Simulation summary

With r²SCAN+rVV10//rev-vdW-DF2, we obtain for the elementary step HCOOH* + * → HCOO* + H* on Ru(10-15) (remark: not checked against measurements) a surface reaction energy ΔE, each adsorbate in its own cell of -1.32 eV. Calculations on the elementary step CO2* → CO* + O* on CO-precovered Mo(110) (10.7 CO/nm²) (lateral cell area: 1.12 nm²) with r²SCAN+rVV10//rev-vdW-DF2 (remark: not checked against measurements) yield a surface reaction energy ΔE, each adsorbate in its own cell of -1.36 eV.